According to r²SCAN+rVV10, substitutional Sb on a Si site at the C54 TiSi$_{2}$(001)/bilayer graphene coincidence interface (most stable site, one solute atom per 0.59 nm², matched at 1:4 surface cells, rotated by 0.1°, graphene strained by -2.8% and -3.4%, with a the shortest axis and c the longest) (remark: an idealized interface, with no sites tried inside the graphene) has a nearest Ti neighbor distance of the Sb solute of 2.70 Å, a nearest Si neighbor distance of the Sb solute of 2.74 Å, a nearest C neighbor distance of the Sb solute of 3.29 Å, a q$_{Bader}$ of the Sb solute of -0.42 e, a m$_{Hirshfeld}$ of the Sb solute of 0.00 μB and a Voronoi volume of the Sb solute of 20.6 Å3. According to RPBE on rescaled r²SCAN geometries, O trapped at a vacancy of Nb in hexagonal NbB$_{2}$ (P6/mmm) (O at a site neighboring 2 B) (remark: not checked against measurements; the real crystal is probably full of vacancies, unlike this ideal one) has an E$_{b}$ of interstitial O to the vacancy (no ZPE, E$_{b}$ > 0 for attraction) of 1.34 eV and a zero-point-corrected vacancy binding energy E$_{bind}$ of interstitial O (ZPE from r2SCAN, positive when binding is favorable) of 1.35 eV. At the ωB97M-V/C-PCM//B3LYP-D4 level, the cleavage of the Si–Ge bond by aqueous HF$_{2}$⁻ in the SiH$_{2}$(OH)-Ge(SiH$_{3}$)$_{3}$ cluster model of SiGe (3 additional explicit water molecules, 1 M etchant, associative mechanism) (remark: this method missed its lab check; rough, as its top isn't a saddle; ωB97M-V's barriers for Ge and SiGe are far above those from measured etch rates) shows a ΔG‡ at 25 °C (maximum rise in G from the reactants or any prior minimum) of 40.1 kJ/mol and a log10 of the pseudo-first-order Eyring rate constant per bond in s⁻¹ at 25 °C and 1 mol/L etchant of 5.8. At the DD-PBE0 on HSE06 geometries level, Hf on Si's site next to interstitial Li in alpha-quartz SiO2 (P3221) (charge 0, spin 1/2, about C2 symmetry, nucleus: O with 2 Si at 1.60 to 1.62 Å, 4.03 Å from the atom with the most spin, mean of 2 alike) (remark: this charge is never the stable one) shows a ¹⁷O isotropic hyperfine coupling constant of -2.44 MHz, a ¹⁷O dipolar hyperfine coupling T (A∥ = a$_{iso}$ + 2T) of -0.29 MHz, an oxygen-17 quadrupole coupling constant (QCC) of -5.21 MHz and a local spin population from Voronoi analysis of 0.005 electrons.